Calculated properties

Compound & Symmetry & Case & Method & Remark & Magnetization M [μ_B/atom] \\
\hline
VCo4Al5 & P4/mmm & (101) surface, 11.0 Å film & PBEsol & - & 0.17 \\
Bi2 F8 Ni1 & C2/m, no. 12 & two-dimensional (2D) nanosheet, 1 ML & BEEF-vdW & not the ground state & 0.18 \\
Fe4 Ga2 Ni1 & C2/m, no. 12 & - & r2SCAN & - & 1.44 \\
FePt4Pd4 & I4/mmm & - & r2SCAN & - & 0.72 \\
CoCuAl & P21/m & - & r2SCAN+rVV10 & - & 0.57 \\
Ga3 Mn2 Ti1(100) & Cmmm, no. 65 & thickness t = 3.8 Å & r2SCAN & doubtful & 1.06 \\
Fe3 Ta2 Zr1 & P4/mmm, no. 123 & - & r2SCAN & - & 0.37 \\
As3 Bi1 Sb4 U4 & I-42m, no. 121 & - & PBEsol & - & 0.51 \\
Ge1 Mn2(10-10) & P6$_{3}$/mmc, no. 194 & thickness t = 3.6 Å & r2SCAN+SOC & - & 2.47 \\
La2 Mn1 Ni1 O6(010) & P2$_{1}$/c, no. 14 & thickness t = 8.1 Å & PBEsol & - & 0.50 \\
CoPt4 & R-3m & - & r2SCAN & - & 0.58 \\
Au1 Fe1 Zn1(100) & P4/nmm, no. 129 & thickness t = 11.8 Å & r2SCAN & - & 0.92 \\